First-principles data

B3 BeTe (-1% uniaxial strain along [001]) was studied in GFN1-xTB (tight binding), where its strain-induced change in total energy equals 0.706 meV per atom and its uniaxial stress σ (positive in tension) equals -1.058 GPa. Within PET-OMAD-S (machine-learned potential), CdInSbS (R3m) is found to have a bulk elastic modulus of 46 GPa. Within HSE06, Au2CdSiTe4 (#121) (on the lattice of Au2ZnSiTe4) is found to have a calculated E_g of 0.51 eV. Cu2GaBTe2Se2 (#5) was studied in PBEsol, where its formation energy from the elements equals -0.13 eV/atom.